Compound  Theory  Remark  Result
an O vacancy holding two H in amorphous In-Ga-Zn oxide (In:Ga:Zn = 5:1:6)  HISS  a learned potential made the glass; not checked against measurements; a larger cell would probably lower r2SCAN's barrier at some sites  standard deviation over sites of the lowest single-jump migration barrier (two metal–H to one metal–H plus OH, charge 0) 0.24 eV; std. dev. over sites of the lowest activation energy E$_{a}$ for forming H$_{2}$ from two metal–hydrogen bonds in one step (charge 0) 0.26 eV
an O vacancy in amorphous InGaZnO4 (cooled at 270 K/ps)  HISS  a learned potential made the glass; not checked against measurements  site-to-site standard deviation of the minimum single-hop vacancy migration barrier, q = +2 0.35 eV
interstitial H in amorphous In-Ga-Zn oxide (In:Ga:Zn = 1:1:2)  DD-PBE0  a learned potential made the glass; not checked against measurements; in r2SCAN it would probably ionise first at some sites  std. dev. of the lowest single-hop energy barrier over sites, H migration among metal sites, charge state -1 0.33 eV
an O vacancy holding one H in amorphous In-Ga-Zn oxide (In:Ga:Zn = 3:1:1)  r2SCAN  a learned potential made the glass; not checked against measurements; in r2SCAN it would probably ionise first at some sites  inter-site standard deviation of the lowest single-step barrier, metal-bound H to hydroxyl, charge +1 0.36 eV; std. dev. of the lowest single-hop energy barrier over sites, H migration among metal sites, charge state +1 0.63 eV